{"formula": "intermetallic Ti₂Zn₃Ga", "sg": "#25", "xc": "MACE-MPA-0 (machine-learned potential)", "formation energy from the elements [eV per atom]": -0.26}
{"formula": "intermetallic ScPtGa", "sg": "#194", "xc": "DFT-r2SCAN", "formation energy from the elements [eV per atom]": -1.15}
{"formula": "TaCo2", "sg": "Cmmm", "xc": "DFT-HSE06", "formation energy from the elements [eV per atom]": 0.19}
{"formula": "lanthanum gold zinc silicide (La₂AuZnSi₂)", "sg": "#187", "xc": "AM05", "remark": "doubtful: it includes the strain energy of another functional's geometry", "formation energy from the elements [eV per atom]": -0.74}
{"formula": "K₄SiCN₄", "sg": "#12", "xc": "PBEsol+D3(BJ)", "remark": "doubtful: it includes the strain energy of another functional's geometry", "formation energy from the elements [eV per atom]": -0.51}
{"formula": "ordered GeI₁.₂₅Br₀.₇₅", "sg": "#8", "xc": "optB88-vdW", "remark": "doubtful: it includes the strain energy of another functional's geometry", "formation energy from the elements [eV per atom]": -0.72}
{"formula": "Na8SF6", "sg": "R-3", "xc": "r2SCAN+D4", "formation energy from the elements [eV per atom]": -2.51}
{"formula": "ZnSiN₂", "sg": "#166", "xc": "PET-MAD-S 1.6 (machine-learned potential)", "formation energy from the elements [eV per atom]": -0.50}
{"formula": "In2Ga3P4Sb", "sg": "R3m", "xc": "r2SCAN+SOC", "formation energy from the elements [eV per atom]": -0.35}
{"formula": "barium gold arsenide (Ba₂AuAs)", "sg": "#225", "xc": "DFT-PBEsol", "formation energy from the elements [eV per atom]": -0.95}
{"formula": "Zr6InZn", "sg": "Pm-3", "xc": "DFT-r2SCAN", "formation energy from the elements [eV per atom]": -0.21}
{"formula": "intermetallic Ti₆Mn₃Tl₂In", "sg": "#65", "xc": "DFT-r2SCAN", "formation energy from the elements [eV per atom]": -0.09}
{"formula": "intermetallic Ir₇Ga", "sg": "#225", "xc": "r2SCAN+rVV10", "formation energy from the elements [eV per atom]": -0.08}
{"formula": "SrVF6", "sg": "R-3m", "xc": "DFT-HSE06", "formation energy from the elements [eV per atom]": -3.50}
{"formula": "Ga4SnO8", "sg": "C2/m", "xc": "DFT (LDA)", "remark": "doubtful: it includes the strain energy of another functional's geometry", "formation energy from the elements [eV per atom]": -2.05}
{"formula": "lithium beryllium antimonide (LiBeSb)", "sg": "#186", "xc": "DFT-r2SCAN", "formation energy from the elements [eV per atom]": -0.34}
{"formula": "HfZrCO", "sg": "#123", "xc": "RPA@r2SCAN", "formation energy from the elements [eV per atom]": -1.77}
{"formula": "WRuCoIr", "sg": "Pmmm", "xc": "RPA@PBEsol", "remark": "doubtful: it includes the strain energy of another functional's geometry", "formation energy from the elements [eV per atom]": -0.11}
{"formula": "zirconium gallium tin carbide (Zr₄GaSnC₂)", "sg": "#187", "xc": "DFT-r2SCAN", "formation energy from the elements [eV per atom]": -0.90}
{"formula": "NaLuPoTe", "sg": "R3m", "case": "1 + 1 superlattice", "xc": "MS0", "formation energy from the elements [eV per atom]": -1.15}
{"formula": "TlSbTeO₆", "sg": "#149", "xc": "DFT (LDA)", "formation energy from the elements [eV per atom]": -1.35}
{"formula": "TiNiCuAl", "sg": "F-43m", "xc": "BLYP", "formation energy from the elements [eV per atom]": -0.49}
{"formula": "intermetallic La₃Cd₂", "sg": "#139", "xc": "r2SCAN+SOC", "formation energy from the elements [eV per atom]": -0.29}
{"formula": "thallium lead chloride (Tl₂PbCl₆)", "sg": "#164", "xc": "PET-OMat-S (machine-learned potential)", "formation energy from the elements [eV per atom]": -1.03}
{"formula": "KNa₂Au₃SbP", "sg": "#160", "xc": "DFT-r2SCAN", "formation energy from the elements [eV per atom]": -0.50}
{"formula": "palladium indium antimonide (Pd₅InSb)", "sg": "#123", "xc": "PET-OMat-S (machine-learned potential)", "formation energy from the elements [eV per atom]": -0.48}
{"formula": "intermetallic Sc₃Sn", "sg": "#194", "xc": "PET-OMat-S (machine-learned potential)", "formation energy from the elements [eV per atom]": -0.45}
{"formula": "VZrCN", "sg": "#160", "xc": "RPA@PBEsol", "remark": "doubtful: it includes the strain energy of another functional's geometry", "formation energy from the elements [eV per atom]": -1.03}
{"formula": "TiAgCu4", "sg": "F-43m", "xc": "DFT (LDA)", "remark": "doubtful: it includes the strain energy of another functional's geometry", "formation energy from the elements [eV per atom]": -0.04}
{"formula": "intermetallic IrCuAl₃", "sg": "#107", "xc": "optB88-vdW", "formation energy from the elements [eV per atom]": -0.41}
{"formula": "ordered CuGa₀.₅Al₀.₅Te₂", "sg": "#82", "xc": "mBEEF", "remark": "doubtful: it includes the strain energy of another functional's geometry", "formation energy from the elements [eV per atom]": -0.40}
{"formula": "HfSe", "sg": "F-43m", "xc": "MS-PBEl", "formation energy from the elements [eV per atom]": -0.28}